First-principles data

## Pd5PtAs in P4/mmm
SCAN results
density of states within about 0.2 eV of the Fermi level: 0.596 states/eV per atom

## Pd2ZrP2 in P-3m1
HISS results
density of states within about 0.2 eV of the Fermi level: 0.528 states/eV per atom

## Au2Ag2SnSb in I4mm
LDA results
density of states within about 0.2 eV of the Fermi level: 0.365 states/eV per atom

## Ni2AgSn2 in P3m1
SCAN+rVV10 results
density of states within about 0.2 eV of the Fermi level: 0.335 states/eV per atom